Computed values

intermetallic Au$_{2}$CuIn [I4/mmm]
functional: PET-OMAD-S (machine-learned potential)
incompressibility: 123 GPa

In$_{4}$Al$_{3}$As$_{6}$Sb [R3m]
functional: PET-OMAD-S (machine-learned potential)
incompressibility: 56 GPa

Sc4LiZnGa2 [P4/mmm]
functional: SevenNet-0 (machine-learned potential)
incompressibility: 71 GPa

intermetallic VIr$_{4}$Pd$_{3}$ [I4/mmm]
functional: r2SCAN meta-GGA
incompressibility: 279 GPa

Cu3S2Se [R3m]
functional: r2SCAN meta-GGA
incompressibility: 86 GPa

intermetallic Ta$_{2}$TiMo$_{5}$ [I4/mmm]
functional: r2SCAN meta-GGA
incompressibility: 235 GPa

intermetallic LaAg$_{5}$ [F-43m]
functional: HSE06 hybrid DFT
incompressibility: 75 GPa

AuS (gold sulfide) [Fm-3m]
functional: DFT-LDA
incompressibility: 143 GPa